Computed values

formula  symmetry  system  experimental value  theory  remark  surface energy σ [J m-2]
hexagonal close-packed Ni (0001) surface  -  film thickness 10.2 Å  Ni (Fm-3m): mean surface energy 2.28 J/m² (solid-vapor surface)  PBEsol  doubtful: it includes the strain energy of another functional's geometry  2.2
gamma-MoC (11-20) surface  -  film thickness 4.3 Å  -  PBEsol  -  3.8
orthorhombic Pb<sub>2</sub>ZrTiO<sub>6</sub> (010) surface  Amm2, No. 38  film thickness 16.0 Å  -  LDA  doubtful: it includes the strain energy of another functional's geometry  1.0
cubic AlAs (001) surface  Pa-3, No. 205  film thickness 7.0 Å  -  PBEsol  -  0.5
HfZr3  P-6m2  (11-20) surface, 6.4 Å film  -  RPBE  doubtful: it includes the strain energy of another functional's geometry  1.6
rhombohedral SrHfCO (11-20) surface  R3m, No. 160  film thickness 6.9 Å  -  PBE  -  1.2
monoclinic HfTiO<sub>4</sub> (010) surface  P2<sub>1</sub>/m, No. 11  film thickness 5.8 Å  -  PBEsol+U  doubtful: it includes the strain energy of another functional's geometry  0.5
rhombohedral GeTe (11-20) surface  -  film thickness 4.2 Å  -  PBE  -  0.2